{"formula": "C2H6Hg", "sg": "P2_1/c", "xc": "PBEsol+D3(BJ)", "calculated direct gap Eg,dir [eV]": 4.282}
{"formula": "AmBrO", "case": "two-dimensional structure", "xc": "rev-vdW-DF2+U+SOC", "electron affinity (EA) [eV]": 4.3}